Simulation summary

When an In atom (bonded to 5 O; to 6 O without the defect; 2.40 Å from the defect) at an O vacancy (charge +2; the missing O was bonded to 2 In, 1 Ga and 1 Zn; nearest metals In at 2.3 Å, Zn at 2.4 Å, In at 2.4 Å, Ga at 2.7 Å and Zn at 3.2 Å) in amorphous InGaZnO4 (cooled at 3 K/ps) is calculated with r2SCAN (remark: not checked against measurements; a learned potential made the glass; without the cell's charged background, about 0.2 eV higher per unit of positive charge; with the core hole its sign may differ), the In 1s binding energy shift in the initial-state approximation, relative to the In mean in the pristine film is 0.25 eV and the initial-state In 1s core-level shift (CLS) from the same atom's binding energy in the pristine structure is 0.09 eV.

When Hf on Si's site next to P on Si's site in alpha-quartz SiO2 in P3221 (charge +1, atom: O with 1 P at 1.51 Å and 1 Hf at 2.00 Å, 1.5 Å from the defect) is calculated with r²SCAN ΔSCF (remark: such values missed their lab check), the O 1s core-level shift (CLS) referenced to the ideal bulk crystal is 1.64 eV, the initial-state contribution to the O 1s core-level shift relative to the perfect crystal is 1.94 eV and the screening contribution to the O 1s binding-energy shift with respect to the pristine crystal is -0.30 eV.

We ran HSE06 on the (Pt_Si–C_i) defect complex in diamond cubic Si in No. 227 (charge +1, spin 1/2, about Cs symmetry, nucleus: C with 3 Si at 1.81 to 1.84 Å, part of the defect and with the most spin) and found that its ¹³C hyperfine A-tensor eigenvalue closest to zero is 7.10 MHz, its ¹³C hyperfine tensor eigenvalue with the second-largest absolute value is 9.46 MHz, its principal ¹³C hyperfine coupling constant of largest magnitude is 155 MHz and its core-polarization contribution to the ¹³C isotropic hyperfine coupling constant is -58.8 MHz.

We ran transition-state theory on optB88-vdW//r²SCAN+rVV10 on the reaction [C5H7O2]* + Mo(C6H6)2 → [C5H7O2]Mo(C6H6)* + C6H6 at a full inhibitor layer of acetylacetone (enol) (bound by Hacac → C5H7O2* + ½ H2; 3.4 per nm²) on bare TiN(100) surface (1.78 nm² cell, gas at 10 Pa) (remark: not checked against measurements; with estimated vibrations) and found that its −k_B d ln k_des/d(1/T) of the gaseous product at 250 °C is 0.47 eV and its log10 of the rate coefficient for desorption of the gaseous product in s⁻¹ at 250 °C is 11.3.